Mo(CH2CHCHCH2)3* dissociation to Mo(CH2CHCHCH2)2(CH2CHCCH2)* + H* at the (110) surface of molybdenum | r²SCAN+rVV10//rev-vdW-DF2 (remark: the same calculation in rev-vdW-DF2 missed its lab check) | forward activation barrier from the adsorbed reactant: 0.53 eV | transition-state energy relative to the gas-phase reactant: -6.41 eV
CH3OH* → CH2OH* + H* on ethylbenzene-precovered Ru(10-15) (1.8 molecules/nm²), 1.69 nm² cell, PhEt: ethylbenzene | RPBE//rev-vdW-DF2 (remark: the reactant is unbound in this method, so this means little) | forward activation barrier from the adsorbed reactant: 0.71 eV